Computed values

- monoclinic HfO2, vacancy-zirconium pair (V_O–Zr_Hf), O site in a shell of 3 Hf, mean radius 2.08 Å, charge states +1 and 0 with net moments of 1 μB and 0 μB respectively, the 0 state being metastable: r2SCAN meta-GGA (remark: the host also self-traps holes; such values missed their lab check) FWHM at 0 K of the luminescence from hole capture by a centre of charge 0 0.48 eV